First-principles data

[r²SCAN] CuLa₂LiO₂Se₂ [P4̄m2, No. 115]: density = 6.062 g/cm³, mean distance to the nearest neighbour = 2.445 Å, lattice constant a = 4.076 Å, lattice constant c = 8.872 Å, mean distance from the Se site to its 4 nearest neighbours = 2.511 Å
[HSE] BiCdCl₆Cs [P312, No. 149]: bulk modulus = 13 GPa